Simulation summary

| Crystal | Space group | Case | Method | Valence band maximum below the vacuum level [eV] |
|---|---|---|---|---|
| RhBiSe | P2_13, #198 | (001) facet, 6.3 Å slab | HSE06 hybrid DFT | 4.63 |
| Y2CS | P6_3/mmc, #194 | (11-20) facet, 3.7 Å slab | r2SCAN meta-GGA | 3.26 |
| CaBiO2I | Cmcm | (110) surface, 5.2 Å film | DFT-LDA | 5.49 |
| KClF6 | R-3, #148 | (11-20) facet, 11.2 Å slab | r2SCAN meta-GGA | 8.44 |